Calculated properties

monoclinic AgIn₂LiS₂Se₂ (C2)
functional: MACE-MPA-0+D3(BJ) (machine-learned potential)
bulk modulus: 45 GPa

hexagonal Ni₆SbSn (P6̄m2)
functional: SevenNet-l3i5 (machine-learned potential)
bulk modulus: 166 GPa

tetragonal GaInNi₂ (P4/mmm)
functional: HSE06 hybrid DFT
bulk modulus: 145 GPa

hexagonal AgGaSc (P6̄m2)
functional: HSE06 hybrid DFT
bulk modulus: 90 GPa

CsLi2Bi (Pmmn)
functional: DFT (PBEsol)
bulk modulus: 15 GPa

tetragonal GaInLi₂Se₄ (I4̄2m)
functional: DFT (PBEsol)
bulk modulus: 38 GPa

tetragonal H₂LaO₂Y (P4̄m2), 1 + 1 superlattice
functional: HSE06 hybrid DFT
bulk modulus: 120 GPa

monoclinic MnPtSe₄ (P2/m)
functional: rVV10
remark: not the ground state
bulk modulus: 45 GPa

rhombohedral InScSe₂ (R3m)
functional: DFT (PBEsol)
bulk modulus: 46 GPa

tetragonal P₂Pd₂Y (P4/mmm)
functional: DFT (PBEsol)
bulk modulus: 142 GPa

tetragonal AgAuCuPd (I4̄m2)
functional: DFT (PBEsol)
bulk modulus: 165 GPa

tetragonal As₄BeGe₂Zn (I4̄)
functional: HISS
bulk modulus: 79 GPa